HfSiO$_{4}$ on (001) silicon, O atom (bonded to 2 Si at 1.64 Å with an angle of 143°; 4.1 Å from the defect's centre; 0.1 Å into the Si from the interface) at a Si dangling bond (backed by three Si) (charge -1; 0.2 Å into the Si from the interface) in a stack by DFT-HSE06 (remark: one small model of the interface) → intrinsic-atomic-orbital (IAO) charge of O (ground state) -0.90 e
SiO$_{2}$ on (001)-oriented Si with 1.5% compressive biaxial strain applied, O atom (bonded to 2 Si at 1.63 to 1.65 Å with an angle of 132°; 3.3 Å from the defect's centre; 1.8 Å into the amorphous SiO2 from the interface) at an O vacancy (charge 0; 0.4 Å into the Si from the interface) in a stack by DFT-HSE06 (remark: one small model of the interface) → intrinsic-atomic-orbital (IAO) charge of O (ground state) -0.91 e
amorphous HfO$_{2}$ on an amorphous SiO$_{2}$ substrate, O atom (bonded to 4 Hf at 2.07 to 2.31 Å; 5.6 Å into the amorphous HfO2 from the interface) in a stack by DFT-HSE06 (remark: one small model of the interface) → intrinsic-atomic-orbital (IAO) charge of O (ground state) -0.79 e